Calculated properties

Crystal & Case & Functional & Remark & Result \\
\hline
reaction Al(hfac)(CH3)2* → Al(hfac)(CH3)* + CH3* on Rh(100) & hfac: hexafluoroacetylacetonate & optB88-vdW//rev-vdW-DF2 & the same calculation in rev-vdW-DF2 missed its lab check & transition-state energy relative to the adsorbed reactant 0.05 eV; E$_{TS}$ − E(gas-phase reactant) -2.62 eV \\
adsorbed Ru(acac)2(CO)$_{2}$ → adsorbed Ru(acac)(CO)$_{2}$ + adsorbed acac on Ru(0001) pre-covered by Si at 12.6 nm⁻² & 1.59 nm² cell, acac: acetylacetonate & rev-vdW-DF2 & this method missed its lab check on clean surfaces' barriers; the surface itself rearranges; an adsorbed state may be short-lived; the layer has a lower arrangement that the search missed; the search may have missed a lower arrangement of the layer; the path may rise further; only an estimate, as no saddle converged & transition-state energy relative to the adsorbed reactant 0.84 eV \\